Computed values

| formula | system | theory | remark | quadrupole coupling C_Q of ¹⁷O [MHz] | field-gradient asymmetry η |
|---|---|---|---|---|---|
| a-InGaZnO4 (cooling rate 3 K/ps) | O atom (of a hydroxyl; neighbours Zn at 1.96 Å (which has 4 O), In at 2.17 Å (6 O); H at 0.983 Å; 0.98 Å from the defect) at interstitial H (charge +1; as a hydroxyl; nearest metals Zn at 2.3 Å, Ga at 2.4 Å, In at 2.5 Å, In at 2.8 Å and Zn at 3.0 Å) | LAK on r2SCAN geometries | such values missed their lab check; a learned potential made the glass; includes a lasting rearrangement of the glass | -5.38 | 0.42 |